Task: estimate the r2SCAN meta-GGA result for the tetragonal Hf2TiC3 (110) surface (space group I4/mmm, #139) (9.0 Å film).
Answer: density of states within about 0.2 eV of the Fermi level 0.141 states/eV per atom

Task: estimate the r2SCAN meta-GGA result for Ta3CN2 (space group Amm2).
Answer: density of states within about 0.2 eV of the Fermi level 0.209 states/eV per atom

Task: estimate the DFT-LDA result for the orthorhombic copper germanium selenide (010) surface (space group Imm2, #44) (11.9 Å film) (remark: doubtful).
Answer: density of states within about 0.2 eV of the Fermi level 0.170 states/eV per atom

Task: estimate the GGA-PBEsol result for the (100) surface of TiNiSi2 (space group Pmn21) (5.7 Å film).
Answer: density of states within about 0.2 eV of the Fermi level 0.719 states/eV per atom

Task: estimate the GGA-PBEsol result for TiSTe (space group P3m1) (remark: doubtful).
Answer: density of states within about 0.2 eV of the Fermi level 0.404 states/eV per atom

Task: estimate the r2SCAN meta-GGA result for a (111) slab of Al (aluminum) (18.7 Å film).
Answer: density of states within about 0.2 eV of the Fermi level 0.374 states/eV per atom

Task: estimate the rev-vdW-DF2 result for the orthorhombic RuIr (001) surface (space group Pmmn, #59) (14.2 Å film).
Answer: density of states within about 0.2 eV of the Fermi level 1.225 states/eV per atom

Q: What does LDA (VWN) give for a two-dimensional crystal of rhombohedral Bi3Se4 (space group R-3m, #166) (1 layer)?
A: The density of states within about 0.2 eV of the Fermi level is 0.325 states/eV per atom.

Task: estimate the r2SCAN+D4 result for the (311) surface of Au (space group Fm-3m) (6.2 Å film).
Answer: density of states within about 0.2 eV of the Fermi level 0.285 states/eV per atom

Q: What does GGA-PBEsol give for orthorhombic Fe2SeTe (space group Pmmn, #59)?
A: The density of states within about 0.2 eV of the Fermi level is 0.999 states/eV per atom and the largest spin moment on one atom is 1.611 μB.

Q: What does DFT-LDA give for the monoclinic LiMg2Sn (010) surface (space group Cm, #8) (8.3 Å film)?
A: The density of states within about 0.2 eV of the Fermi level is 0.219 states/eV per atom.

Task: estimate the GGA-PBE result for orthorhombic ZrCoH3 (zirconium cobalt hydride) (space group Cmcm, #63).
Answer: density of states within about 0.2 eV of the Fermi level 0.405 states/eV per atom, spin polarisation near the Fermi level 5.66 % and largest spin moment on one atom 0.516 μB

Q: What does r2SCAN meta-GGA give for monoclinic Co3Ni2 (space group C2/m, #12)?
A: The density of states within about 0.2 eV of the Fermi level is 0.761 states/eV per atom, the spin polarisation near the Fermi level is -64.65 % and the largest spin moment on one atom is 1.898 μB.

Task: estimate the DFT-LDA result for the (10-10) surface of breithauptite (NiSb) (space group P63/mmc) (3.4 Å film).
Answer: density of states within about 0.2 eV of the Fermi level 1.113 states/eV per atom

Task: estimate the r2SCAN meta-GGA result for the hexagonal Ti2SiGe (010) surface (space group P-6m2, #187) (7.0 Å film).
Answer: density of states within about 0.2 eV of the Fermi level 0.931 states/eV per atom

Q: What does GGA-PBEsol give for the (100) surface of Ru2CuAl (space group Pmn21) (4.3 Å film) (remark: doubtful)?
A: The density of states within about 0.2 eV of the Fermi level is 0.499 states/eV per atom.

Q: What does optB88-vdW give for a two-dimensional crystal of rhombohedral Ni2SeTe (space group R3m, #160) (3 layers)?
A: The density of states within about 0.2 eV of the Fermi level is 0.765 states/eV per atom.

Q: What does r2SCAN meta-GGA give for the hexagonal W2GeSi (11-20) surface (space group P-6m2, #187) (7.8 Å film)?
A: The density of states within about 0.2 eV of the Fermi level is 0.639 states/eV per atom.

Q: What does WC give for cubic TbN (terbium nitride) (space group Fm-3m, #225) (remark: doubtful)?
A: The density of states within about 0.2 eV of the Fermi level is 1.557 states/eV per atom and the spin polarisation near the Fermi level is -95.27 %.

Task: estimate the GGA-PBEsol result for the (11-20) surface of hcp Re (space group P63/mmc) (11.0 Å film).
Answer: density of states within about 0.2 eV of the Fermi level 0.830 states/eV per atom

Q: What does r2SCAN+D3(BJ) give for monoclinic TiPtSe2Te2 (space group Pm, #6)?
A: The density of states within about 0.2 eV of the Fermi level is 0.136 states/eV per atom.

Task: estimate the GGA-PBE result for the tetragonal TiNbRu2 (110) surface (space group P4/mmm, #123) (6.5 Å film).
Answer: density of states within about 0.2 eV of the Fermi level 0.767 states/eV per atom

Q: What does GGA-PBEsol give for the hexagonal HfLiGa (11-20) surface (space group P-6m2, #187) (11.0 Å film)?
A: The density of states within about 0.2 eV of the Fermi level is 0.986 states/eV per atom.

Q: What does LDA (VWN) give for a two-dimensional crystal of trigonal SiTe2 (silicon ditelluride) (space group P-3m1, #164) (3 layers)?
A: The density of states within about 0.2 eV of the Fermi level is 0.487 states/eV per atom.

Q: What does PW91 give for the orthorhombic TiMn2Sn (100) surface (space group Ama2, #40) (6.6 Å film) (remark: doubtful)?
A: The density of states within about 0.2 eV of the Fermi level is 0.954 states/eV per atom, the spin polarisation near the Fermi level is -25.02 % and the largest spin moment on one atom is 2.946 μB.

Task: estimate the r2SCAN meta-GGA result for the hexagonal Hf5Zr (11-20) surface (space group P-6m2, #187) (9.5 Å film) (remark: doubtful).
Answer: density of states within about 0.2 eV of the Fermi level 0.558 states/eV per atom

Task: estimate the WC result for the orthorhombic Hf2NiCu (010) surface (space group Amm2, #38) (9.7 Å film).
Answer: density of states within about 0.2 eV of the Fermi level 0.961 states/eV per atom

Task: estimate the DFT-LDA result for trigonal RhRu2 (space group P-3m1, #164).
Answer: density of states within about 0.2 eV of the Fermi level 0.986 states/eV per atom and mean Fermi velocity 5.507 10⁵ m/s

Q: What does GGA-PBEsol give for a (110)-oriented film of CoNiSi2 (about 9 Å thick ({110} on the underlying tetragonal axes), with Fe for the outermost Co)?
A: The density of states within about 0.2 eV of the Fermi level is 0.731 states/eV per atom, the spin polarisation near the Fermi level is -30.12 % and the largest spin moment on one atom is 1.278 μB.

Task: estimate the r2SCAN meta-GGA result for trigonal MnCo2 (space group P-3m1, #164).
Answer: density of states within about 0.2 eV of the Fermi level 1.428 states/eV per atom and mean Fermi velocity 3.082 10⁵ m/s

Q: What does r2SCAN+rVV10 give for orthorhombic Ni2CuSn (space group Ama2, #40)?
A: The density of states within about 0.2 eV of the Fermi level is 0.554 states/eV per atom.

Task: estimate the rVV10 result for a sheet of Ta3NbS8 (space group P-3m1) (3 layers) (remark: doubtful).
Answer: density of states within about 0.2 eV of the Fermi level 0.527 states/eV per atom